Calculated properties

We ran HSE06 hybrid DFT on cadmium substituting for palladium (Cd_Pd) in orthorhombic Pd₂B [Pnnm] (1 out of 16) and found that its density of states within about 0.4 eV of the Fermi energy is 0.196 states/eV per atom.